DFT results

## host-network oxygen near the interface of a-InGaZnO₄ covered by a-Al₂O₃, 1.6 Å into the amorphous InGaZnO4 from interface 2, total charge +1, reaction: O-H → H on another O, sought towards the channel's middle
HSE06 hybrid DFT results
remark: one path at one site in one model; an end point may not be fully relaxed; may include a change elsewhere in the stack; the reactants have a lower arrangement; the products have a lower arrangement; not checked against measurements
reaction energy ΔE_r (E_FS − E_IS): -0.43 eV

## bare AlN(10-10), surface Al atom (bonded to 3 N, and to C of the adsorbate; 0.2 Å above the adsorbate-free surface's top heavy atom) beside reacted SiMe3(NMe2) (split into C4H12NSi (on Al and N) and CH3 (on Al)), coverage 1.08 per nm²
r2SCAN ΔSCF on r2SCAN+rVV10 geometries results
remark: its lab check passed, but had no case like this; its calibration, in a metal, may not carry over; other products may be lower
aluminum 2p3/2 ionisation energy referred to the adsorbate-free surface's vacuum level after calibration against a single measured line: 77.97 eV

## Ti at the Σ3 (112)[11̄0] symmetric tilt grain boundary (coherent twin) in bcc Mo, substitutional solute on the Mo site, 1.37 atoms nm⁻²
PBEsol + Landauer transport results
remark: the same calculation in r2SCAN missed its lab check on pure metals' clean boundaries; the solute hardly binds there; the solute's site lies off the boundary plane; may not be converged
increase in resistance-area product over the clean boundary: 0.044 fΩ m²
specific resistance: 0.692 fΩ m²
⟨R⟩, average electron reflection probability: 46.2 %
area-normalised Landauer conductance, G/A: 0.6676 ×10¹⁵ S/m²

## reaction MoF* + H* → Mo* + HF* on Mo/Si-terminated tetragonal MoSi2(110)
harmonic transition-state theory on rev-vdW-DF2 results
remark: this method missed its lab check on barriers; the saddle is only one stage's, and another may be higher; DFT didn't follow the whole path
log10 k_fwd (s⁻¹ per site, unit coverages) at 200 °C: -7.2
log10 k_fwd (s⁻¹ per site, unit coverages) at 300 °C: -3.6
log10 k_fwd (s⁻¹ per site, unit coverages) at 400 °C: -1.1
log10 of the reverse rate constant in s⁻¹ at 300 °C, per site at unit coverages: 12.2

## dissociation of adsorbed cyclo[CCHCH(O)CHCHCH] into cyclo[CCCH(O)CHCHCH]* and H* on Ir(211)
r2SCAN+rVV10//rev-vdW-DF2 results
remark: not checked against measurements
ΔE_rxn (species adsorbed separately): -0.57 eV

## gaseous CoF(CO)2⁻, anion of: dicarbonylfluorocobalt
ωB97M-V//ωB97X-D3(BJ) results
remark: spin-contaminated
spin multiplicity of the lowest electronic state: 2

## polar orthorhombic (Pca21) ZrO₂ with Ga on 6.25% of the cation sites and compensating vacancies on 1.56% of the O sites, fully relaxed Zr₃₀Ga₂O₆₃ supercell, one special quasi-random structure
r2SCAN+rVV10 results
average Bader charge of Ga: 2.00 e
average Bader charge of Zr: 2.69 e
average Bader charge of O: -1.34 e

## Mo3Al [Pm-3n], H migration by the interstitial mechanism
RPBE on rescaled r2SCAN geometries results
remark: not checked against measurements
migration barrier for 3D diffusion without ZPE correction: 0.32 eV
energy barrier to diffusion in 3D with zero-point vibrational energy from r2SCAN: 0.31 eV